DFT results

Formula; Case; Functional; Remark; Result
neutral He atom interacting with a neutral Ar atom in vacuum; lowest-energy state found, classical scattering from the repulsive branch, as a function of c.m. collision energy; scalar-relativistic CCSD(T); the same calculation in r2SCAN missed its lab check on noble gases' repulsion below 80 eV; "momentum-transfer cross section at 100 eV 1.28 Å²; momentum-transfer cross section at 300 eV 0.566 Å²; momentum-transfer cross section at 1000 eV 0.191 Å²; momentum-transfer cross section at 3000 eV 0.0552 Å²"
the fourth transition state in the aqueous cleavage of the Si-N bond of Si(NH2)2(OH)-NHSiH3 (a cluster model of silicon nitride) by water (helped by F⁻); "3 further explicit waters, etchant at 1 mol/L, associative path; at this point: H transfer"; ωB97M-V/SMD//B3LYP-D4; -; "Wiberg bond index of the Si–N bond to the leaving group 0.39; charge of the central Si in Knizia's intrinsic atomic orbital scheme 1.76 e; leaving-nitrogen IAO charge -0.95 e"
α-cristobalite SiO2(101) surface with 4.9 single silanol groups per nm²; band of the O-H stretch of weakly hydrogen-bonded OH bonded to Si (2 modes per cell) at the reacting site after the step O-H* + Si(nPr)(OMe)3 → O-Si(nPr)(OMe)2* + MeOH, cell area 1.6 nm²; rev-vdW-DF2; the product may have lower forms; average length of the stretching bonds 0.978 Å
gaseous InBr3(thf); thf: tetrahydrofuran; PBE0-D3(BJ); -; "shortest In-Br bond length (center to ligand) 2.461 Å; max. In-Br bond length (central atom to ligand) 2.479 Å; d(In-O), centre to ligand 2.241 Å; intrinsic atomic orbital partial charge on the central indium 0.81 e; QTAIM charge on the central In 1.53 e"
C at the Ir(111)/TaN(0001) coincidence interface with N-terminated WC-type TaN; 1.02 nm² of interface per solute atom, surface cell ratio 16:13, relative rotation 13.9°, residual TaN strain 2.7% / 2.7%; DFT-r2SCAN; "this method missed its lab check; an idealized interface, with no sites tried inside the TaN; the fracture surfaces are metastable"; "Δ(2γ_int) per solute atom in the Rice-Wang model, solute on the TaN fracture surface (negative = embrittling) 0.54 eV; W_sep(segregated) − W_sep(clean) per unit area, solute on the TaN fracture surface 0.08 J/m2"
low-density amorphous structure of InGaZnO4 at 4.75 grams per cubic centimetre; "In atom (bonded to 5 O; 2.72 Å from the defect) at interstitial H (charge +1; as a hydroxyl; nearest metals In at 2.7 Å, In at 2.8 Å, Zn at 2.9 Å, In at 3.2 Å and In at 3.6 Å)"; LAK on r2SCAN geometries; "such values missed their lab check, which had only other elements; a learned potential made the glass; includes a lasting rearrangement of the glass; the sign means little, as η is near 1"; QCC C_Q for In-115 209 MHz
La-substituted polar orthorhombic ZrO2 with La on 6.25% of cation sites and 1.56% of the O sites vacant to compensate it; (111) film, biaxial strain ε = -1%, one quasi-random cation arrangement in a Zr30La2O63 cell; r2SCAN+rVV10; not checked against measurements; "⟨ε^S⟩, static relative permittivity 25.5; film k value (static, out-of-plane, fixed strain) 26.5; ε_∞ (mean) 5.01; ε_a at fixed strain (static, long axis) 22.1; clamped static relative permittivity along b 26.3; ε_33^S (static, polar axis c) 28.2"
oxygen vacancy in amorphous mixed In–Zn oxide, metal ratio In:Zn = 1:1; -; HISS; "a learned potential made the glass; not checked against measurements; some of its traps are shallow in r2SCAN, and may ionise in a larger cell"; σ[ε(+2/0)] over samples, each charge at its lowest-energy site 0.12 eV
the reaction Al(acac)(CH3)* → Al(CH3)* + acac* on Al/Rh-terminated RhAl(110); acac: acetylacetonate; RPBE//rev-vdW-DF2; -; transition-state energy relative to the adsorbed reactant 0.82 eV
a free-standing (101) film of 8 cation layers cut from polar orthorhombic (Pca21) HfO2; polar axis c, with 1 × (O²⁻ added on the positive face and O²⁻ taken off on the negative face) per 36 Å² cell; LDA on r2SCAN+rVV10 geometries; "not checked against measurements; includes the effect of the field from its faces' net charge"; "surface excess energy per unit area relative to the parent crystal, averaged over both sides 2.100 J/m2; E − E(bulk monoclinic P21/c) 645.0 meV per cation; total-energy difference from the pristine slab per charge pair introduced at the surfaces (negative = stabilizing) -0.480 eV"
gaseous SbI3; name: antimony triiodide; CCSD(T)//ωB97X-D3(BJ); "not checked against measurements; probably a little low, as the bonds to iodine come out too short"; "EA_vert 0.92 eV; anion VDE 3.46 eV"
an isolated pair of neutral K and Bi atoms; lowest electronic state found, relative to the separate atoms; scalar-relativistic Hartree-Fock; "not checked against measurements; lacks spin-orbit coupling, which matters here"; "interaction energy at a separation of 1.1 Å 141.9 eV; interaction energy at a separation of 1.2 Å 99.24 eV; interaction energy at a separation of 1.3 Å 69.93 eV; interaction energy at a separation of 1.4 Å 49.50 eV; interaction energy at a separation of 1.5 Å 35.26 eV; interaction energy at a separation of 1.6 Å 25.34 eV"